First-principles data

According to r2SCAN, substitutional Be on the Ga site at a perfect screw dislocation in cubic GaAs (space group F-43m) (Burgers vector 1/2⟨110⟩, line along ⟨110⟩, core structure: glide set, reconstructed with a double period, one defect per 16.0 Å of line) has a d_min(Be–X) in bulk, X = any neighboring atom, charge state -1 of 2.29 Å and a Löwdin charge of Be in the bulk, charge state -1 of 1.36 e.

At the r2SCAN on r2SCAN+rVV10 geometries level, a Ti atom (in Cl3H5HfN3Ti; bonded to 2 N and 3 Cl, and to N of the surface) of the adsorbed product of the step Hf-N-H* + TiCl4 → Hf-N-TiCl3* + HCl (earlier: HfCl4 binds at N-H and loses Cl as HCl, then NH3 replaces the grafted group's Cl with NH2, releasing HCl (three times)) on (0001)-oriented β-Si3N4 with surface concentrations of 6.0 × 10¹⁴ NH2/cm² and 6.0 × 10¹⁴ NH/cm² (at a coverage of 0.67/nm²) (remark: the product may have lower forms) shows a Bader charge on Ti in the ground state of 2.08 e.

At the HSE06 on r2SCAN geometries level, a Ga atom (bonded to 5 O; 3.62 Å from the defect) at an O vacancy (charge +2; the missing O was bonded to 3 Ga; nearest metals Ga at 1.6 Å, Ga at 2.0 Å, Ga at 2.1 Å, In at 2.9 Å and Ga at 3.6 Å) in amorphous In-Ga-O with In:Ga = 1:5 (remark: such values missed their lab check; a learned potential made the glass) shows a ⁷¹Ga QCC (C_Q) of -19.1 MHz.

At the HSE06 level, Pd at the Al position in wurtzite AlN (space group P6_3mc) (charge +1, spin 1, about C3v symmetry, nucleus: Al with 4 N at 1.88 to 1.98 Å, 4.82 Å from the atom with the most spin) (remark: the isotropic part lacks core polarization) shows an isotropic hyperfine parameter a for ²⁷Al of 0.15 MHz and a ²⁷Al anisotropic hyperfine constant b (A∥ = a + 2b) of 0.21 MHz.

At the r2SCAN on HSE06 geometries level, Si on Hf's site next to Y on Hf's site in HfO2 (space group Pca21) (charge 0, spin 1/2, about C1 symmetry, nucleus: Y with 8 O at 2.21 to 2.81 Å, part of the defect, 4.44 Å from the atom with the most spin) (remark: a lower, rearranged state exists; the electron may be partly the host's own; the isotropic part lacks core polarization) shows an A_iso(⁸⁹Y) of 0.18 MHz and a ⁸⁹Y dipolar hyperfine coupling constant T (A∥ = A_iso + 2T) of 0.03 MHz.

According to HSE06, a pair made of Ge at the Ga position and Zn at the Ga position in beta-Ga2O3 (space group C2/m) (charge-state-specific ground-state geometry) (remark: the pair may not be bound; the supercell may bias an open shell's anisotropy; not checked against measurements) has a lowest of the three principal elastic dipole components, charge +2, Fermi level pinned to the VBM (positive = lattice dilation) of 1.2 eV, an intermediate principal value of the elastic dipole tensor (positive = expansive) for charge state +2, Fermi level at the VBM of 6.9 eV and a maximum eigenvalue of the elastic dipole tensor Pij for q = +2 and EF = E_VBM (positive = expansive) of 6.9 eV.

According to PBEsol on HSE06 geometries, a pair made of Mg at the Al position and Mg at the Al position in alpha-Al2O3 (charge +1, spin 3/2, about C1 symmetry, nucleus: O with 2 Al at 1.83 to 1.97 Å and 2 Mg at 1.99 to 2.28 Å, with the most spin, mean of 2 alike) (remark: the ground state is unsure) has a ¹⁷O isotropic hyperfine coupling constant of -6.69 MHz, an anisotropic ¹⁷O hyperfine coupling constant b (A∥ = a + 2b) of -24.5 MHz, an e²qQ/h for ¹⁷O of -7.69 MHz and an atomic spin population (Voronoi partitioning) of 0.501 electrons.

At the r2SCAN+rVV10 level, a P4mm KNbO3(001) slab between two LaO-terminated LaNiO3(001) electrodes held at the same potential (17 cation planes thick, ending in NbO2, cubic perovskite LaNiO3 strained to fit the film, started as one domain, polarity named as it started) (remark: not checked against measurements; the film split into two opposed domains, so its polarization and field are only means; sensitive to the k-mesh; carriers spilled into the film in r2SCAN+rVV10, so barriers and fields reflect a pinned band edge, not the interface; rough, as the potential in the film isn't linear) shows an electric displacement at the centre of the film of 15.4 μC/cm2.

At the LDA level, an antiparallel bilayer of MgCl2 on PtS2 sliding from AbC AcB to AbC BaC stacking (sites lettered from the bottom, anions in capitals, strained to a common lattice) (remark: not checked against measurements) shows a maximum lateral shear stress between the layers, starting from AbC AcB stacking of 305 MPa.

At the HSE06 (partly with r2SCAN force constants) + T-matrix and Boltzmann transport level, Ni at an interstitial site in zincblende InP (charge state +1, 1 unpaired electron, free-carrier scattering neglected, defect concentration 1 × 10²⁰ cm⁻³) (remark: the same calculation in r2SCAN missed its lab check on dopants that give free carriers; the defect's scattering is probably a little low; leaves out scattering by the defect's spin or reorientation; from a small supercell, whose images affect the defect strongly) shows an average inverse relaxation time for phonon-defect scattering at 0.5 THz of 0.033 ns⁻¹, an average inverse relaxation time for phonon-defect scattering at 1 THz of 1.2 ns⁻¹, an average inverse relaxation time for phonon-defect scattering at 1.5 THz of 51 ns⁻¹, an average inverse relaxation time for phonon-defect scattering at 2 THz of 51 ns⁻¹ and an average inverse relaxation time for phonon-defect scattering at 3 THz of 48 ns⁻¹.

According to r2SCAN, the metal with the most spin at an O vacancy (charge +1) in amorphous In-Ga oxide (In:Ga = 1:2) (remark: not checked against measurements; a learned potential made the glass; this method's Ga and In couplings were 30 to 70% too small in two measured radicals; the isotropic part lacks core polarization; such forms are almost never the stable ones; some sites may ionize in a larger cell) has an isotropic hyperfine coupling constant of ¹¹⁵In, mean over 7 sites where the atom is In of 3570 MHz, an isotropic hyperfine coupling constant (hfcc) of indium-115, minimum for the 7 sites in which that atom is indium of 1585 MHz, a maximum isotropic ¹¹⁵In hyperfine coupling constant among 7 sites where that atom is In of 6219 MHz, a scatter (1σ) of the isotropic ¹¹⁵In hyperfine coupling over 7 sites where that is In of 1629 MHz, an average Fermi contact coupling A_iso of ⁶⁹Ga over the 21 sites where that is Ga of 1796 MHz and an A_iso(⁶⁹Ga), minimum over 21 sites where that is Ga of 799 MHz.

At the r2SCAN+rVV10 level, the reaction WF5* → WF4* + F* (further dissociation; following WF6 → WF5* + F*; the grafted W is bonded to four Ta of the surface) on bare Ta(110) surface (A = 1.23 nm² per surface cell) (remark: its electronic state is in doubt; the starting surface has a lower form) shows a ZPE correction to Ea of -0.01 eV and a zero-point energy correction to the reaction energy of -0.02 eV.

At the DD-r2SCAN level, a pair made of Cd at the Ga position and F at the N position in hexagonal GaN (charge-state-specific ground-state geometry) (remark: not checked against measurements) shows a lowest of the three principal elastic dipole components, charge +1, Fermi level pinned to the VBM (positive = lattice dilation) of 13.2 eV, an intermediate principal value of the elastic dipole tensor (positive = expansive) for charge state +1, Fermi level at the VBM of 16.0 eV and a maximum eigenvalue of the elastic dipole tensor Pij for q = +1 and EF = E_VBM (positive = expansive) of 17.3 eV.

At the rev-vdW-DF2 level, an ordered monolayer of the phosphonic acid C6H7O3P (R-PO(OH)2 → RPO3H* + H*, R = phenyl, H* on a surface anion) on clean RuO2(110) surface (molecular coverage 2.55 nm⁻², 1 per periodic cell) (remark: this kind of calculation missed its lab check; r2SCAN+rVV10's magnetism here may be an artefact; such tilts were far too large; without spin, though the layer may be magnetic) shows an angle between the chain axis and the surface normal of 37 deg.

According to TASK, extra O atom at an interstitial site near the amorphous Al2O3/amorphous In3GaZn2O8 interface (in a-Al2O3, 2.3 Å from interface 1, bonded to 2 O when q = +2 and to 1 Al + 1 In + 1 Zn when q = -2) (remark: one site in one model; the defect moves or rebonds away from this site; not converged with the cell's size; its depth differs with its charge; the same calculation in HSE06 missed its lab check) has an effective electron correlation energy, U_eff, of the defect in charge state +1 of 0.33 eV.

According to r2SCAN, a Ga atom (bonded to 4 O; to 5 O without the defect; 2.36 Å from the defect) at an O vacancy (charge 0; the missing O was bonded to 2 In and 2 Ga; nearest metals In at 2.0 Å, Ga at 2.0 Å, Ga at 2.4 Å, In at 2.9 Å and In at 3.4 Å) in amorphous In-Ga-O with In:Ga = 1:1 (remark: such values missed their lab check; a learned potential made the glass; the sign means little, as η is near 1) has a ⁷¹Ga QCC (C_Q) of 13.0 MHz and a η (EFG) of 0.92.

According to RPBE//r2SCAN+rVV10, the reaction 1/2 N2(g) → N(surface) on initially clean Ir(100) after adsorption of 6.8 N atoms per nm² (surface area of 1.18 nm² per cell) (remark: r2SCAN+rVV10 missed its lab check) has a mean ΔE_rxn from zero up to this coverage of 0.19 eV and an interval-averaged reaction energy (coverage from 3.4/nm² to the current coverage) of 0.29 eV.

At the PBEsol level, the band of the antisymmetric Ru-O stretch of O bonded to three Ru (2 modes per cell) at the reacting site after the step OMe* → O* + CH3* (earlier: OMe is adsorbed alone) on pristine Ru(0001) (in-plane cell area of 1.0 nm²) (remark: such values missed their lab check in r2SCAN+rVV10; the product may have lower forms) shows an ω_harm (intensity-weighted mean) of 428 cm-1.

According to r2SCAN, monoclinic Ta4Pd3Te16 (space group C2/m) (structure optimized with r2SCAN, axes chosen so that a > c > b) (remark: without dispersion, so weakly bound layers or chains may lie too far apart) has a Fermi velocity averaged over the Fermi surface of 3.63 ×10⁵ m/s.

At the r2SCAN level, an O atom (bonded to 1 Ga and 2 Zn; 2.94 Å from the defect) at an O vacancy holding one H (charge -1; as H on metal; the missing O was bonded to 1 Ga and 2 Zn; nearest metals Ga at 1.7 Å, Zn at 2.0 Å, Zn at 2.3 Å, Zn at 2.8 Å and Ga at 3.6 Å) in amorphous Ga-Zn-O with Ga:Zn = 1:1 (remark: not checked against measurements; a learned potential made the glass; it may ionize in a larger cell; metals trap two of the electrons; without the cell's charged background, about 0.2 eV higher per unit of positive charge; with the core hole its sign may differ) shows an initial-state ΔBE(O 1s) vs. the O mean in the defect-free film of -0.38 eV and a defect-induced initial-state shift in the O 1s binding energy of the same atom of -0.05 eV.

At the PBEsol ΔSCF on r2SCAN geometries level, a pair made of Mg at the B position and H at an interstitial site in c-BN (charge -2, atom: N with 3 B at 1.46 to 1.52 Å and 1 Mg at 1.85 Å, 1.9 Å from the defect) (remark: such values missed their lab check) shows a N 1s core-level shift (CLS) referenced to the ideal bulk crystal of -3.07 eV.

According to r2SCAN ΔSCF on r2SCAN+rVV10 geometries, a C atom (bonded to 3 H and N; one of 3 alike) of intact adsorbed AlH3(NMe3) on bare Cu(111) surface (at a coverage of 1.14/nm²) (remark: its lab check passed, but had no case like this; at best metastable, as a reacted form is lower; the hole is probably overscreened in this small cell; a charge-transfer final state, so the main line may lie higher) has a C 1s binding energy (referenced to the Fermi level, calibrated to one measured line) of 287.24 eV.

According to r2SCAN, the O self-interstitial in cubic Y2O3 (space group Ia-3) (M_tot = 1 μ_B at q = +1, M_tot = 0 μ_B at q = 0) (remark: such energies were too low in their lab check) has a vertical emission energy for radiative electron capture at charge state +1 of 3.31 eV.

At the collision theory for hard spheres 5 Å across level, the gas-phase abstraction Rh(EtCp)(CO)2 + F → Rh(cyclo[C(CH2CH2)CHCHCHCH])(CO)2 + HF (remark: not checked against measurements; no saddle was found, and the real rate may be far lower) shows a log10 of an upper bound on the high-pressure-limit rate coefficient in cm³ molecule⁻¹ s⁻¹ at 100 °C of -9.3, a log10 of an upper bound on the high-pressure-limit rate coefficient in cm³ molecule⁻¹ s⁻¹ at 200 °C of -9.2, a log10 of an upper bound on the high-pressure-limit rate coefficient in cm³ molecule⁻¹ s⁻¹ at 300 °C of -9.2 and a log10 of an upper bound on the high-pressure-limit rate coefficient in cm³ molecule⁻¹ s⁻¹ at 400 °C of -9.2.

At the r2SCAN+rVV10 on rescaled rev-vdW-DF2 geometries level, interstitial fluorine just below the Ni/Si-terminated (010) surface of NiSi (cell axes with b < a < c, 1.7 F/nm², most stable site 2.15–4.3 Å below the surface) (remark: the same calculation in rev-vdW-DF2 missed its lab check on pure metals) shows a formation energy of absorbed fluorine from HF(g) with ½ H2(g) as byproduct (negative means exothermic) of 2.91 eV and an E_rel with respect to F_ads of 4.65 eV.

At the LAK on r2SCAN geometries level, an O atom (bonded to 1 In and 3 Zn; 3.60 Å from the defect) at interstitial H (charge -1; as a hydroxyl; nearest metals Zn at 2.2 Å, Zn at 2.4 Å, Zn at 2.5 Å, In at 2.7 Å and In at 2.7 Å) in amorphous In-Zn-O with In:Zn = 1:2 (remark: such values missed their lab check; a learned potential made the glass; metals trap two of the electrons, and in HSE06 such forms are almost never as stable as charge +1; includes a lasting rearrangement of the glass) shows a ¹⁷O C_Q of -1.73 MHz.

According to r2SCAN+rVV10, the band of the torsion of CH3 bonded to C (mixed with the rock of CH3 bonded to C; one mode per cell) at the reacting site after the step Ru(dmbd)(CO)3 → Ru(dmbd)(CO)2* + CO* (dmbd = 2,3-dimethylbutadiene) on pristine Al(111) (in-plane cell area of 1.1 nm²) (remark: not checked against measurements; the product may have lower forms) has an IR intensity per cell with the field normal to the surface of 0.3 km/mol.

At the HSE06 (relaxed in HSE06) level, interstitial F in amorphous InGaZnO4 (at a site where it rests at charge -1 as a fluoride ion, with F bonded to In at 2.10 Å, Zn at 2.24 Å, In at 2.32 Å, Fermi level at the conduction band minimum, against ½F2) (remark: a learned potential made the glass; not checked against measurements; one site in one model; includes a lasting rearrangement of the glass) shows an energy required to form the defect in charge state -1 of -3.43 eV.

At the r2SCAN level, Si substituting for Ru at the Σ3 (111)[1-10] symmetric tilt grain boundary in CsCl-type RuAl (substituting for Ru 2.6 Å from the boundary plane, one solute atom per 0.62 nm²) (remark: not checked against measurements) shows an energy change on moving the solute from a substitutional site in bulk RuAl to the segregation site of 0.29 eV.

According to r2SCAN on HSE06 geometries, Co at the Mg position in rocksalt MgO (charge +2, spin 1/2, about D3d symmetry, nucleus: Co with 6 O at 1.92 Å, part of the defect and with the most spin) (remark: not checked against measurements) has a quadrupolar coupling constant CQ of ⁵⁹Co of 131 MHz.

At the optB88-vdW//rev-vdW-DF2 level, the reaction AlH3(N(CH3)3)* → AlH3* + N(CH3)3* on Al-terminated θ-CuAl2(001) precovered with 3.3 (Cp) per nm² (in-plane cell area 1.83 nm²) (remark: the same calculation in rev-vdW-DF2 missed its lab check on clean surfaces' barriers; the surface itself rearranges; an adsorbed state may be short-lived; the barrier may be far too high, as the path may not begin at the reactant's lowest pose; the saddle has no imaginary mode on a rigid slab; the layer rearranges into a higher form than its reference, and a lower one may exist; the search may have missed a lower arrangement of the layer) shows a forward barrier Ea,fwd, referenced to the adsorbed reactant of 0.93 eV.

According to PBE0-D3(BJ)//ωB97X-D3(BJ), the gas-phase ion-pair formation e⁻ + TiCl3(NMe2) → TiCl3⁻ + NMe2⁺ (rearranged) + e⁻ (remark: not checked against measurements) has a minimum energy thermochemically required for the reaction at 0 K of 6.84 eV.